Calculated properties

crystal	case	method	remark	result
short-circuited metal-insulator-metal stack (metal: Mo(110), insulator: wurtzite Al0.67Sc0.33N(0001))	8 cation planes thick, ordered alloy with zigzag chains of the rarer cation, bcc Mo strained to fit the film, single domain, with Y in place of all the outermost cations at its top interface	PBEsol on r2SCAN+rVV10 geometries	not checked against measurements; an interface reacted; carriers spilled into the film in r2SCAN+rVV10, so barriers and fields reflect a pinned band edge, not the interface	ΔΦ_Bn (mean of top and bottom interfaces, up minus down polarization) 0.67 eV
short-circuited TiN(111)/wz-Al0.67Sc0.33N(0001)/TiN(111) heterostructure with each electrode terminated by its Ti plane	8 cation planes thick, ordered alloy with zigzag chains of the rarer cation, rock-salt TiN strained to fit the film, abrupt single-domain model, with Hf in place of all the outermost cations at its top interface	LDA on r2SCAN+rVV10 geometries	not checked against measurements; the electrode is strained by up to 5.6%	ΔΦ_Bn (mean of top and bottom interfaces, up minus down polarization) -0.51 eV; energy difference between polarization states (up minus down) -0.81 J m-2